Calculated properties

## 6-atom Mo cluster on hydroxylated monoclinic HfO2(-111), with 2.3 terminal OH and 2.3 bridging OH per nm², energetically best arrangement flat on the substrate
r2SCAN+rVV10 results
remark: the flat form isn't level
minimum Mo–Mo distance within the cluster: 2.15 angstrom
d_min(O_surf): 2.05 angstrom
net Bader charge of the cluster: 0.82 e
total Hirshfeld spin moment of the cluster: 0.1 Bohr magnetons
E_adh, frozen free-cluster reference (positive = bound): 6.04 eV

## a 6-atom Mo cluster on TiN(111), with a full layer of NH in the places of the next N, lowest heaped or upright form
r2SCAN+rVV10 results
remark: an idealized termination
minimum Mo–Mo distance within the cluster: 2.25 angstrom
d_min(N_surf): 2.07 angstrom
net Bader charge of the cluster: 2.11 e
total Hirshfeld spin moment of the cluster: 0.1 Bohr magnetons
E_adh, frozen free-cluster reference (positive = bound): 7.94 eV